DFT results

TASK on r2SCAN geometries predicts that bulk BAs (F-43m) in which Ge substitutes for 6.25% of the B (N_Ge = 2.3×10²¹ cm⁻³) (periodic neutral impurities, r2SCAN lattice of the undoped host, spin-orbit coupling neglected) (remark: the same calculation in HSE06 missed its lab check) has an optical m* for n-type carriers of 0.386 mₑ and an unscreened free-carrier plasma energy of 2.85 eV.

TASK on r2SCAN geometries gives In_Cd-doped wurtzite CdSe (P63mc, 2.78% of Cd sites, 4.9×10²⁰ cm⁻³) (periodically arranged neutral impurities, cell dimensions from r2SCAN+rVV10 for the undoped crystal, no spin-orbit interaction) (remark: the same calculation in HSE06 missed its lab check; the mass is rough, as the band is strongly mixed) an optical m* for n-type carriers of 0.402 mₑ and an unscreened free-carrier plasma energy of 1.29 eV.

LAK on r2SCAN geometries predicts that heavily Nb-doped In₂O₃ (Ia-3) with 1.56% substitution on the In sublattice (4.8×10²⁰ cm⁻³) (dopants: neutral and periodic, site neighbors: 6 O, lattice: undoped r2SCAN, site symmetry: 2, SOC: off) (remark: the same calculation in HSE06 missed its lab check) has an optical m* for n-type carriers of 0.401 mₑ and an unscreened free-carrier plasma energy of 1.81 eV.

TASK on r2SCAN geometries gives cubic BN (F-43m) doped with Ge on 6.25% of the B sites (5.3×10²¹ cm⁻³) (periodic neutral impurities, r2SCAN lattice of the undoped host, spin-orbit coupling neglected) (remark: the same calculation in HSE06 missed its lab check) an optical m* for n-type carriers of 0.454 mₑ and an unscreened free-carrier plasma energy of 4.02 eV.